Simulation summary

OH-terminated amorphous Al2O3 (7.2 OH nm⁻²), reaction O-H* + MoCp2H2 → O-MoH2(C5H5)* + CpH (MoCp2H2 = bis(cyclopentadienyl)dihydridomolybdenum) at a full inhibitor layer of acetylacetone (enol) (bound by Hacac + OH* → C5H7O2* + H2O; 3.6 per nm²), 10 Pa gas pressure, 1.11 nm² cell | transition-state theory on HSE06-D3(BJ)//r2SCAN+rVV10 (remark: not checked against measurements; from a constrained structure, not a true saddle; one patch of a glass that a learned potential made; the final products' energy is unknown; the slab has a lower form; with estimated vibrations) | log10 of the site-normalized net reaction rate in s⁻¹ at 150 °C, with competing channels neglected: -53.5 | log10 of the site-normalized net reaction rate in s⁻¹ at 250 °C, with competing channels neglected: -43.4 | log10 of the site-normalized net reaction rate in s⁻¹ at 350 °C, with competing channels neglected: -36.6